Computed values

[DFT (PBEsol)] ordered Si₀.₅Sn₀.₅ (space group Pmna), (100)-oriented surface, 8.3 Å layer with hydrogen surface passivation: γ (relative to bulk and molecular H₂) = 0.202 J m-2
[WC] Ge (space group P43212), (100) surface, 14.8 Å film, hydrogen-capped (remark: doubtful: it includes the strain energy of another functional's geometry): γ (relative to bulk and molecular H₂) = 0.459 J m-2
[r2SCAN meta-GGA] SnGe4Si (space group I-4m2), (100) surface, 6.1 Å film, hydrogen-capped: γ (relative to bulk and molecular H₂) = 0.305 J m-2
[PET-OMAD-S (machine-learned potential)] Ge5Si (space group C2/m), (001) surface, 10.2 Å film, hydrogen-capped: γ (relative to bulk and molecular H₂) = 0.467 J m-2
[r2SCAN meta-GGA] SnGe₅ (space group P2₁/m), (010)-oriented surface, 4.1 Å layer with hydrogen surface passivation: γ (relative to bulk and molecular H₂) = 0.319 J m-2
[DFT (PBEsol)] SnSi₂Ge₃ (space group Cmc2₁), (010)-oriented surface, 10.5 Å layer with hydrogen surface passivation: γ (relative to bulk and molecular H₂) = 0.213 J m-2
[DFT-LDA] diamond cubic Si (space group Fd-3m), (311) surface, 13.1 Å film, hydrogen-capped (remark: doubtful: it includes the strain energy of another functional's geometry): γ (relative to bulk and molecular H₂) = 0.263 J m-2
[DFT (PBEsol)] ordered Sn₀.₅Ge₀.₅ (space group P6₃mc), (101̄0)-oriented surface, 7.5 Å layer with hydrogen surface passivation: γ (relative to bulk and molecular H₂) = 0.362 J m-2